Simulation summary

crystal & space group & system & theory & result \\
\hline
Al6LuY & No. 187 & - & GGA-PBEsol & electron-phonon resistivity at 300 K 18.6 μΩ·cm \\
ordered Sr$_{0.5}$Ca$_{0.5}$O & No. 123 & on the lattice of CaCdO2 & GW (G0W0 from r2SCAN) & calculated direct band gap 5.249 eV \\
PbGe9 & R3m & - & HSE & calculated electronic band gap 0.00 eV \\
Ga$_{3}$AlP$_{2}$As$_{2}$ & No. 42 & +3.6% shear strain between [010] and [001] & r²SCAN & static dielectric constant ε$_{0}$ 11.7 \\